Simulation summary

KScNb2O6 (P4/mmm); vdW-DF2 (remark: doubtful: it includes the strain energy of another functional's geometry); formation energy -2.82 eV atom⁻¹
CaNaO2 (calcium sodium oxide) (P4/mmm); DFT (PBE); formation energy -1.79 eV atom⁻¹